DFT results

Formula	Symmetry	System	Functional	Remark	Average DOS within approximately ±0.2 eV of the Fermi level [states/eV per atom]
MoSSe	P3m1	on the lattice of HfSSe	LDA	doubtful	0.625